Computed values

With DD-PBE0 on HSE06 geometries, we obtain for a Zr substitutional on Hf adjacent to a Ta substitutional on Hf in o-hafnia in Pca21 (charge 0, spin 1/2, about C1 symmetry, nucleus: Hf with 7 O at 2.04 to 2.24 Å, 3.5 Å from the atom with the most spin) (remark: hardly checked against measurements for such a metal; the electron may be partly the host's own; the isotropic part lacks core polarization) a ¹⁷⁷Hf isotropic hyperfine parameter a_iso of 8.05 MHz and an axial part (A∥ − A_iso)/2 of the ¹⁷⁷Hf hyperfine tensor of 0.27 MHz.